First-principles data

Calculations on an O atom (bonded to 4 Zn; 3.43 Å from the defect) at interstitial H (charge -1; as H on metal; nearest metals Zn at 1.7 Å, Zn at 1.7 Å, Zn at 1.7 Å, Zn at 3.3 Å and Zn at 3.4 Å) in amorphous oxide of In and Zn in the atomic ratio 1:5 with LAK on r2SCAN geometries (remark: such values missed their lab check; a learned potential made the glass; usually not the lowest form at this charge) yield an electric quadrupole coupling constant C_Q of the O-17 nucleus of -4.40 MHz.

With LAK with a full core hole on r2SCAN geometries, we obtain for an O atom (neighbours In at 2.13 Å (which has 6 O), In at 2.15 Å (6 O), In at 2.21 Å (6 O), In at 2.46 Å (6 O)) in glassy In2O3 (undefected host, quenched structure no. 7, broadening width 1 eV, energies corrected to reproduce the experimental peak in ZnO) (remark: not checked against measurements; a learned potential made the glass) a cross section at the 1st of 3 maxima in the O K-edge NEXAFS spectrum of 1.08 Mb, a peak absorption cross section at the oxygen K edge (2nd peak out of 3) of 0.84 Mb and an O K-edge absorption cross section at the 3rd of 3 peaks of 0.33 Mb.

With DFT (r2SCAN), we obtain for N on O's site next to N on O's site in HfO2 in Pca21 (in its lowest form at each charge) (remark: the spin is unsure; not checked against measurements) an ε(2+/+) − Ev of 1.46 eV, a pressure coefficient of the energy separation from the VBM up to the (+2/+1) level of -10 meV/GPa and a pressure derivative of the (+2/+1) level depth below the conduction-band minimum of 21 meV/GPa.

With PBEsol ΔSCF on r2SCAN+rVV10 geometries, we obtain for a C atom (in C2H6N; bonded to 3 H and N; one of 2 alike) of reacted Ta(NMe2)5 (split into C8H24N4Ta (on Ge) and C2H6N (on Ge)) on clean Ge(100)-p(2×2) surface with asymmetric dimers (0.78 nm⁻² coverage) (remark: its lab check passed, but had no case like this; other products may be lower) a C 1s binding energy (referenced to the vacuum level of the adsorbate-free surface, calibrated to one measured line) of 289.88 eV.

With hybrid DFT (HSE06), we obtain for C_i near SiO2/4H-SiC on the polar (0001) and (0001̄) faces (model 3) (0.6 Å into amorphous SiO2 from interface 2, C face (000-1) of 4H-SiC against SiO2, bonded to 1 C + 1 O at charge +2 and to 1 C + 1 H + 1 O + 1 Si at charge -2) (remark: one site in one model; one charge is only metastable; includes a wider rearrangement of the stack; the defect moves or rebonds away from this site; this method missed its lab check; includes rebonding) a mass-weighted atomic displacement on charge capture or emission, ΔQ (0/-2) of 17.8 amu^½ Å.

With ωB97M-V//r2SCAN+rVV10, we obtain for the ligand transfer F* + Hhfac → hfac* + HF, which hands hfac to the added Ga atom (originally bonded to 6 F) on GaF3(01-12) with one added GaF3 unit (2.01 nm² cell) (remark: not checked against measurements; a surface atom is also pulled from its site) a reaction energy from the separated reactants to the separated products of -0.40 eV, an energy of reaction from the isolated reactants to the adsorbed products, without desorption of -0.85 eV and a ΔE_des of the gaseous product of 0.45 eV.

Calculations on Bi on C's site in ZrC in Fm-3m (rich limits set by the pure elements or spontaneous vacancies, ignoring other compounds) with PBEsol on r2SCAN geometries (remark: not checked against measurements) yield a heat of solution of bulk bismuth at the Zr-rich limit of 5.55 eV and a heat of solution of bulk bismuth at the C-rich limit of 6.51 eV.

With DFT-PBEsol, we obtain for interstitial Ca (Ca_i) diffusion in cubic Sc2O3 (path: the lowest for long-range travel, charge +2) (remark: not checked against measurements) an activation energy for migration of 2.15 eV, a pressure derivative of the migration barrier, dE_m/dP of 5.4 Å³, a strain derivative of the migration barrier for biaxial strain in the (001) plane (tensile positive), minimum over orientations of -184 meV/%, a highest slope of migration energy vs. tensile biaxial strain in the (001) plane among hop orientations of 5 meV/%, a smallest signed change in migration barrier per unit tensile strain over all orientations, uniaxial stress along [110] of -138 meV/% and a (∂Em/∂ε)_max over orientations, uniaxial stress along [110], tension positive of 73 meV/%.

With DFT (r2SCAN), we obtain for an O atom (bonded to 2 In and 2 Zn; 3.28 Å from the defect) at an O vacancy (charge 0; the missing O was bonded to 2 In and 2 Zn; nearest metals In at 1.6 Å, In at 1.9 Å, Zn at 2.3 Å, Zn at 2.7 Å and Zn at 2.9 Å) in a-InGaZnO (In:Ga:Zn = 5:1:6) (remark: not checked against measurements; a learned potential made the glass; with the core hole its sign may differ) a ΔEB(O 1s, initial state) with respect to the pristine-film O average of -0.22 eV and a ΔEB(O 1s, initial state) with respect to the same site in the defect-free cell of -0.30 eV.

With DFT-PBEsol, we obtain for diffusion of the pair of substitutional Cl and a vacancy on Al sites along the Σ5 (310)[001] symmetric tilt grain boundary in CsCl-type IrAl (remark: not checked against measurements) a segregation energy relative to the same defect in bulk IrAl (negative = favourable) of -2.25 eV.

Calculations on Si substituting for Ga at the Sb core of a 90° Shockley partial in cubic GaSb in No. 216 (Burgers vector 1/6⟨112⟩, line along ⟨110⟩, glide plane (111), core structure: glide set, with the double-period reconstruction, one defect per 17.3 Å of line) with HSE06 on r2SCAN geometries (remark: the same calculation in r2SCAN missed its lab check in Si; the core shifts or is rebuilt, so it depends on the defects' spacing; includes the potential of a charged line, which depends on the cell; an electronic state is unsure) yield a binding energy to the dislocation (positive = attractive) for a mid-gap Fermi level, charge state -1 at the core and +1 in the bulk of 0.28 eV and a dislocation binding energy of the defect with charge +1, positive if attractive of 0.04 eV.

With hybrid DFT (HSE06), we obtain for Hg replacing Si (Hg_Si) in alpha-quartz SiO2 (charge +1, spin 3/2, about C1 symmetry, nucleus: O with 1 Si at 1.67 Å, with the most spin, mean of 2 alike) (remark: a lower, rearranged state exists; the ground state is unsure) a p-orbital spin population in the atom's PAW sphere of 0.710 electrons.

With hybrid DFT (HSE06), we obtain for Sc on Mg's site next to Sc on Mg's site in MgO in Fm-3m (charge 0, spin 1, about D2h symmetry, nucleus: O with 6 Mg at 2.08 to 2.11 Å, 4.7 Å from the atom with the most spin, mean of 2 alike) a ¹⁷O Fermi contact term of -1.01 MHz, a ¹⁷O anisotropic HFCC A_aniso (A∥ = A_iso + 2A_aniso) of -0.13 MHz, a ¹⁷O quadrupole coupling constant of 0.57 MHz, an EFG asymmetry parameter η of 0.10 and a Voronoi atomic spin population ρ of 0.001 electrons.

With DFT (r2SCAN), we obtain for 4H-SiC (P63mc) with V on 2.78% of the Si sites (1.3×10²¹ cm⁻³) (periodic array of neutral dopants, site beside 4 C (quasi-cubic), at the undoped r2SCAN lattice, site symmetry m) (remark: not checked against measurements; another form is close in energy, and other methods may prefer it) an average V nearest-neighbor distance of 1.969 Å, a shortest V nearest-neighbor distance of 1.954 Å, a longest V nearest-neighbor bond length of 1.993 Å, an off-centre displacement of vanadium of 0.05 Å, a supercell magnetic moment per dopant atom of 1 μB and an average bond length of the replaced host atom before doping of 1.885 Å.

With rev-vdW-DF2, we obtain for the band of the antisymmetric C-H stretch of CH3 bonded to In (2 modes per cell) at the reacting site after the step InMe3 → InMe2* + Me* on clean Mo(110) surface (simulation cell of 1.1 nm²) (remark: such values missed their lab check in r2SCAN+rVV10; the product may have lower forms) an intensity-weighted average harmonic wavenumber of 3047 cm⁻¹.

Calculations on cubic ZnS:Br (F-43m) with Br_S on 1.56% of S sites, 4.0×10²⁰ cm⁻³ (periodic neutral impurities, r2SCAN lattice of the undoped host, spin-orbit coupling neglected) with LAK on r2SCAN geometries (remark: not checked against measurements) yield an electron Fermi energy (EF − Ec) from the unperturbed host band structure at the same carrier concentration of 0.680 eV and a rigid-band DOS at EF of the host at the same n-type carrier concentration of 1.2e+21 per eV per cm³.

Calculations on a Cl atom (bonded to Si, and to Si of the surface) of intact adsorbed SiMe3Cl on clean p(2×2)-reconstructed Si0.5Ge0.5(100) surface with asymmetric dimers (0.82 nm⁻² coverage) with r2SCAN on r2SCAN+rVV10 geometries (remark: one random arrangement of the alloy; at best metastable, as a reacted form is lower) yield a ground-state q_Bader(Cl) of -0.76 e, a final-state partial charge on Cl from Bader analysis, including the charge of the core hole of -0.08 e and an adsorbate Bader electron gain in the core-hole state (overstates charge transfer) of 0.19.

With RPBE + transition-state theory with a kT/h prefactor, we obtain for an undercoordinated Si atom with two Si neighbours and one O neighbour near the interface of a La-doped HfO2/SiO2 stack on Si(001) (0.5 Å into the Si from interface 1, the upper (001) face of Si against SiO2, total charge 0, reaction: Si-H → bare Si + H in a nearby bond) (remark: one path at one site in one model; the same calculation in HSE06 missed its lab check) a log10 of the ZPE-corrected forward rate constant in s⁻¹ at 125 °C of -20.7, a log10 of the ZPE-corrected forward rate constant in s⁻¹ at 400 °C of -6.7, a log10 kr (s⁻¹, ZPE-corrected, T = 125 °C) of 6.4 and a log10 kr (s⁻¹, ZPE-corrected, T = 400 °C) of 9.3.

With LAK on r2SCAN geometries, we obtain for an O atom (of a hydroxyl; neighbours In at 2.16 Å (which has 5 O), In at 2.36 Å (6 O); H at 0.976 Å; 0.98 Å from the defect) at interstitial H (charge +1; as a hydroxyl; nearest metals In at 2.6 Å, In at 2.6 Å, In at 3.0 Å, In at 3.4 Å and In at 3.4 Å) in amorphous oxide of In and Ga in the atomic ratio 1:1 (remark: such values missed their lab check; a learned potential made the glass) an electric quadrupole coupling constant C_Q of the O-17 nucleus of -6.50 MHz and an EFG asymmetry parameter η of 0.54.

With r2SCAN ΔSCF on r2SCAN+rVV10 geometries, we obtain for a surface F atom (bonded to Si of the adsorbate; 0.2 Å below the adsorbate-free surface's top heavy atom) beside reacted SiH3(NMe2) (split into C2H8FNSi (with F from the slab, with no bond to the surface) and H (on Si)) on F-covered Si(100)-p(2×1) with all dimers doubly occupied (one F per dimer Si) (0.85 nm⁻² coverage) (remark: its lab check passed, but had no case like this; other products may be lower) a F 1s binding energy (referenced to the vacuum level of the adsorbate-free surface, calibrated to one measured line) of 691.61 eV.

With HISS, we obtain for O vacancy with added F near the amorphous HfO2/amorphous SiO2 interface (at a depth of 2.7 Å in amorphous HfO2 from interface 1) (remark: one site in one model; shallow levels aren't counted; includes a wider rearrangement of the stack) a q(EF = E_VBM), a-HfO2 of 1 e and a q(EF = E_CBM), a-HfO2 of -1 e.

Calculations on the vapor-phase conversion of Mo(CH2CHCH2)4 and SiH3N(CH3)2 into Mo(CH2CHCH2)3(N(CH3)2) and SiH3CH2CHCH2 via exchange of ligands with ωB97X-D3(BJ) yield a Mo-N bond length in the first product (bond formed by the reaction) of 2.02 Å, a Mayer bond index for the Mo-N bond formed in the first product of 0.93, a q_Mo (Hirshfeld, product 1) of 0.54 e, a d(Si–C) of the new bond in the second product of 1.88 Å, a BO_Mayer(Si–C) of the new bond in product 2 of 1.03 and a Hirshfeld partial charge q(Si) in the second product of 0.31 e.

With transition-state theory on RPBE with PBEsol's prefactor, we obtain for an isolated Cr adatom at the A-type step (square microfacet) of Pt(111) (remark: the same calculation in r2SCAN+rVV10 missed its lab check on barriers; only a scale, as the barrier is under 3 kT) a terrace hopping rate per path at 400 °C of 2.2e+11 s⁻¹.

Calculations on the transition state of the gas-phase reaction Ru(cymene) + C6H5OH → RuH(OC6H5)(cymene) (singlet path; second reactant: a molecular model of a phenolic hydroxyl; surface modeled: an oxidised carbon mask, or a resist; cymene: p-cymene) with ωB97X-D3(BJ) (remark: another of the model's groups binds in the highest saddle, which may lie too low) yield a length of the breaking H–O bond of 1.25 Å, a Mayer bond order of the breaking H–O bond of 0.45, a Ru-H distance (forming bond) of 1.71 Å, a forming-bond Ru-H Mayer BO of 0.50, a Ru-O distance (forming bond) of 2.20 Å and a forming-bond Ru-O Mayer BO of 0.36.

With PBE0-D3(BJ)//ωB97X-D3(BJ), we obtain for the RhH3···AlH2Cl product complex formed by gas-phase ligand exchange between RhH2Cl and AlH3 (singlet state) (remark: not checked against measurements) a H(298 K) − ΣH(free reactants, 298 K) of -297.4 kJ/mol.

Calculations on InGaZnO4 (R3m) with Pb on 25% of the Ga sites (3.1×10²¹ cm⁻³) (crystal with Ga and Zn in separate layers, periodic array of neutral dopants, at the undoped r2SCAN lattice, no spin-orbit coupling) with TASK on r2SCAN geometries (remark: not checked against measurements) yield a theoretical undoped band-gap energy Eg0 of 2.669 eV.

With B3LYP-D4/C-PCM, we obtain for the second transition state for Zr–O bond cleavage in Zr(OH)2F-OZr(OH)3 (ZrO2 cluster model) by HF in aqueous solution (3 further explicit waters, etchant at 1 mol/L, a path on which the metal first binds the new group; at this point: 2 H transfers) a Zr–O_LG distance (LG: leaving group) of 2.023 Å and a magnitude of the imaginary frequency ν‡ of 686 cm⁻¹.

With DFT-PBEsol, we obtain for TiB2 in P6/mmm (AlB2-type structure, in shear on (0001) along [2-1-10], other stresses relaxed) a true shear stress τ at γ = 21% of 44.3 GPa, a true shear stress τ at γ = 24.5% of 47.1 GPa, a true shear stress τ at γ = 28% of 48.5 GPa, a true shear stress τ at γ = 31.5% of 48.3 GPa and a true shear stress τ at γ = 35% of 47.2 GPa.

With optB88-vdW//rev-vdW-DF2, we obtain for the reaction N2H4* → 2 NH2* on Ru(10-15) precovered with 1.2 dmpd per nm² (1.69 nm² cell, dmpd: 2,4-dimethylpentadienyl) (remark: the same calculation in rev-vdW-DF2 missed its lab check on clean surfaces' barriers) a transition-state energy relative to the adsorbed reactant of 0.35 eV and a reverse reaction barrier with respect to separately adsorbed products of 2.79 eV.

With rev-vdW-DF2, we obtain for an ordered monolayer of the phosphonic acid C6H7O3P (R-PO(OH)2 → RPO3H* + H*, R = phenyl, H* on a surface anion) on bare tetragonal SrTiO3(001), TiO2-ended (3.3 molecules/nm², 1 per cell) (remark: this kind of calculation missed its lab check; such changes were mostly too negative) a surface-dipole contribution to the work function change on coating (vacuum-level step, no band bending) of -1.12 eV.

With DFT-PBEsol, we obtain for an individual Al ad-atom on Al(111) whose topmost layer has one in four atoms replaced by Cr (remark: the added element's arrangement is assumed) a closest Al separation at the diffusion saddle point (lowest-barrier hop) of 2.63 Å, a Δz from the clean surface's topmost atom, at the saddle point of the hop with the lowest activation energy of 2.01 Å, a Bader charge in the transition state (TS) of the easiest hop of 0.10 e and an absolute Hirshfeld spin moment of the adatom at the saddle point of the easiest hop of 0.01 μB.

Calculations on zinc blende Zn0.67Mg0.33O with Ca on 4.17% of the cation sites (stress-free, one quasi-random Zn30Mg16Ca2O48 cell) with DFT-PBEsol (remark: not checked against measurements) yield a lattice parameter a of 4.577 Å.